Simulation summary

We ran r2SCAN+rVV10 on Cd8 Hg7 Re1 S8 Te8 [P1, No. 1] and found that its density is 6.73 g/cm³, its energy above competing phases is 187 meV/atom and its cohesive energy is 2.44 eV/atom.

When half-Heusler LiZnSb is calculated with r²SCAN, the volume is 21.3 Å³/atom.

When the Co2 Fe1 Mn1(1 1 1) surface [Fm-3m, No. 225] is calculated with r²SCAN, the surface energy is 2.79 J/m2.

When the Al1 In1 Sr1 Te4(2 1 1) surface [P4/nbm, No. 125] is calculated with r²SCAN, the surface energy is 0.32 J/m2.

We ran r²SCAN on the (110) surface of YCo3 [Cmcm] and found that its surface energy is 1.60 J/m2.

We ran r²SCAN on Na3ErV2O8 [P21/c] and found that its volume is 13.5 Å³/atom.

When Ba1 P1 Pt1 [P213, No. 198] is calculated with r²SCAN, the net moment is 0.00 μB/atom.

We ran r²SCAN on ZrPd4Au4 [I4/mmm] and found that its shear modulus is 51 GPa and its Young's modulus is 139 GPa.

When Ag2 Se3 Zr1 [C2/m, No. 12] is calculated with r²SCAN, the shear modulus is 13 GPa and the Young's modulus is 35 GPa.

We ran G0W0 from r2SCAN on Cd4BeTe5 [I-4] and found that its calculated band gap by G0W0 is 2.23 eV.

We ran DD-RSH-CAM with spin-orbit coupling on CdSiN2 [Pna21] and found that its calculated excess of the least direct gap over the band gap by DD-RSH-CAM is 0.55 eV.

When the Ge7 Y3(1 3 1) surface [Cmmm, No. 65] is calculated with r²SCAN, the work function is 3.87 eV.

When Be4 Cd1 Te5 [I-4m2, No. 119] is calculated with a fit to the RPA's screening (on r2SCAN's bands), the inverse range of the screening is 1.20 Å⁻¹.

We ran r²SCAN on N6 Sc5 Ta1 [C2/m, No. 12] and found that its net moment is 0.00 μB/atom.

We ran r²SCAN on Ni2 O9 V4 [P-3c1, No. 165] and found that its volume is 9.7 Å³/atom.

We ran r2SCAN+rVV10 on VSe2 [P63/mmc] (remark: the magnetic order is undecided) and found that its largest atomic moment is 1.19 μB, its magnetisation is 0.00 T, its size of the spin polarisation at Fermi level is 34 % and its lead of parallel spins over the best other order is -1 meV per magnetic atom.